Simulation summary

Within DFT (r2SCAN), a sheet of PbI2 (+1% biaxial strain in its plane) is found to have a conduction-band effective mass of 0.29 m_0.
RuMnBr6 (C2/m, No. 12) (-2.4% biaxial strain in the (010) plane) was studied in MVS, where its DOS within ~0.2 eV of EF equals 0.393 states/eV per atom, its spin polarization near the Fermi level equals -27.36 % and its maximum local spin moment equals 4.380 Bohr magnetons.